According to HSE03, the (001) facet of NiNbO4 (nickel niobium oxide) in C2/m, #12 (thickness t = 12.2 Å) has a computed band gap of 0.00 eV.
At the DFT (PBEsol) level, a film, in (110) orientation, of intermetallic Mg3Zn2In (thickness t ≈ 9 Å (ordered-cell indices), Ca substitution at the outermost Mg sites) shows a mean distance to the nearest neighbour of 2.826 Å, a height between the outermost atoms of 8.686 Å and a distance from a replaced site to the nearest atom of the rest of the film of 3.002 Å.